{"compound": "tetragonal Ba-Sr-In compound BaSr3In4", "space_group": "P4/mmm, no. 123", "method": "r²SCAN", "mean Bader effective charge QB of Ba [e]": 1.09, "mean Bader effective charge QB of Sr [e]": 1.28, "mean Bader effective charge QB of In [e]": -1.24}
{"compound": "tetragonal LaIrCuGe2 (lanthanum iridium copper germanide)", "space_group": "I-4m2, no. 119", "method": "r²SCAN", "mean Bader effective charge QB of La [e]": 1.56, "mean Bader effective charge QB of Ir [e]": -1.08, "mean Bader effective charge QB of Cu [e]": 0.00, "mean Bader effective charge QB of Ge [e]": -0.24}
{"compound": "tetragonal Na2RaP2 (sodium radium phosphide)", "space_group": "I4/mmm, no. 139", "method": "r2SCAN+rVV10", "mean Bader effective charge QB of Na [e]": 0.78, "mean Bader effective charge QB of Ra [e]": 1.33, "mean Bader effective charge QB of P [e]": -1.44}
{"compound": "trigonal Rh3SBr7", "space_group": "P3m1, no. 156", "method": "r2SCAN+rVV10", "mean Bader effective charge QB of Rh [e]": 0.68, "mean Bader effective charge QB of S [e]": -0.21, "mean Bader effective charge QB of Br [e]": -0.26}
{"compound": "Li4ZnAl3", "space_group": "P-4m2", "method": "r²SCAN", "mean Bader effective charge QB of Li [e]": 0.84, "mean Bader effective charge QB of Zn [e]": -1.41, "mean Bader effective charge QB of Al [e]": -0.65}
{"compound": "monoclinic La-Y-Sc compound LaYSc3", "space_group": "C2/m, no. 12", "method": "r²SCAN", "mean Bader effective charge QB of La [e]": 0.13, "mean Bader effective charge QB of Y [e]": 0.86, "mean Bader effective charge QB of Sc [e]": -0.33}
{"compound": "Y8GeTe4Se3", "space_group": "R-3m", "method": "r2SCAN+rVV10", "mean Bader effective charge QB of Y [e]": 1.67, "mean Bader effective charge QB of Ge [e]": -2.31, "mean Bader effective charge QB of Te [e]": -1.47, "mean Bader effective charge QB of Se [e]": -1.72}
{"compound": "tetragonal Sc2MgRh5B2 (scandium magnesium rhodium boride)", "space_group": "P4/mbm, no. 127", "method": "r²SCAN", "mean Bader effective charge QB of Sc [e]": 1.64, "mean Bader effective charge QB of Mg [e]": 1.57, "mean Bader effective charge QB of Rh [e]": -0.94, "mean Bader effective charge QB of B [e]": -0.07}
{"compound": "orthorhombic Fe5Si3 (iron silicide)", "space_group": "Pbam, no. 55", "method": "r²SCAN", "mean Bader effective charge QB of Fe [e]": 0.02, "mean Bader effective charge QB of Si [e]": -0.04}
{"compound": "CdZnO2", "space_group": "Cmc21", "method": "r²SCAN", "mean Bader effective charge QB of Cd [e]": 1.22, "mean Bader effective charge QB of Zn [e]": 1.27, "mean Bader effective charge QB of O [e]": -1.24}
{"compound": "tetragonal Ti2CoPdCu2Al2", "space_group": "P-4m2, no. 115", "method": "r²SCAN", "mean Bader effective charge QB of Ti [e]": 1.38, "mean Bader effective charge QB of Co [e]": -1.55, "mean Bader effective charge QB of Pd [e]": -1.90, "mean Bader effective charge QB of Cu [e]": -1.04, "mean Bader effective charge QB of Al [e]": 1.39}
{"compound": "B2 SmRh", "method": "r²SCAN", "mean Bader effective charge QB of Sm [e]": 1.42, "mean Bader effective charge QB of Rh [e]": -1.42}
{"compound": "monoclinic NiRhP6 (nickel rhodium phosphide)", "space_group": "C2/m, no. 12", "method": "r²SCAN", "mean Bader effective charge QB of Ni [e]": 0.23, "mean Bader effective charge QB of Rh [e]": 0.00, "mean Bader effective charge QB of P [e]": -0.04}
{"compound": "monoclinic Sc-Rh-Bi compound Sc4RhBi", "space_group": "P21/m, no. 11", "method": "r²SCAN", "mean Bader effective charge QB of Sc [e]": 1.16, "mean Bader effective charge QB of Rh [e]": -2.72, "mean Bader effective charge QB of Bi [e]": -1.92}
{"compound": "hexagonal SrCdAsH", "space_group": "P63mc, no. 186", "method": "r²SCAN", "mean Bader effective charge QB of Sr [e]": 1.48, "mean Bader effective charge QB of Cd [e]": 0.43, "mean Bader effective charge QB of As [e]": -1.33, "mean Bader effective charge QB of H [e]": -0.58}
{"compound": "triclinic GeHTe", "space_group": "P-1, no. 2", "method": "r2SCAN+rVV10", "mean Bader effective charge QB of Ge [e]": 0.36, "mean Bader effective charge QB of H [e]": -0.02, "mean Bader effective charge QB of Te [e]": -0.34}
{"compound": "monoclinic Cs3Rb4AgF8 (cesium rubidium silver fluoride)", "space_group": "C2/m, no. 12", "method": "r²SCAN", "mean Bader effective charge QB of Cs [e]": 0.89, "mean Bader effective charge QB of Rb [e]": 0.89, "mean Bader effective charge QB of Ag [e]": 0.73, "mean Bader effective charge QB of F [e]": -0.87}
{"compound": "Y4AuBiSe2", "space_group": "P2/m", "method": "r2SCAN+rVV10", "mean Bader effective charge QB of Y [e]": 1.73, "mean Bader effective charge QB of Au [e]": -2.06, "mean Bader effective charge QB of Bi [e]": -1.72, "mean Bader effective charge QB of Se [e]": -1.57}
{"compound": "tripod kagome Gd3Mg2Sb3O14", "method": "r²SCAN", "mean Bader effective charge QB of Gd [e]": 2.21, "mean Bader effective charge QB of Mg [e]": 1.77, "mean Bader effective charge QB of Sb [e]": 3.10, "mean Bader effective charge QB of O [e]": -1.39}
{"compound": "Ag2ZrIn", "space_group": "P4mm", "method": "r²SCAN", "mean Bader effective charge QB of Ag [e]": -0.40, "mean Bader effective charge QB of Zr [e]": 1.07, "mean Bader effective charge QB of In [e]": -0.28}
{"compound": "monoclinic GaSBr7", "space_group": "Pc, no. 7", "method": "r2SCAN+rVV10", "mean Bader effective charge QB of Ga [e]": 1.40, "mean Bader effective charge QB of S [e]": 0.36, "mean Bader effective charge QB of Br [e]": -0.25}
{"compound": "orthorhombic Ru-Rh compound Ru5Rh7", "space_group": "Cmmm, no. 65", "method": "r²SCAN", "mean Bader effective charge QB of Ru [e]": 0.14, "mean Bader effective charge QB of Rh [e]": -0.10}
{"compound": "tetragonal Co-Ru compound Co3Ru", "space_group": "I4/mmm, no. 139", "method": "r²SCAN", "mean Bader effective charge QB of Co [e]": 0.12, "mean Bader effective charge QB of Ru [e]": -0.37}
{"compound": "orthorhombic La-Pd-Zn-Al compound LaPdZnAl2", "space_group": "Imm2, no. 44", "method": "r²SCAN", "mean Bader effective charge QB of La [e]": 1.50, "mean Bader effective charge QB of Pd [e]": -2.01, "mean Bader effective charge QB of Zn [e]": -0.38, "mean Bader effective charge QB of Al [e]": 0.44}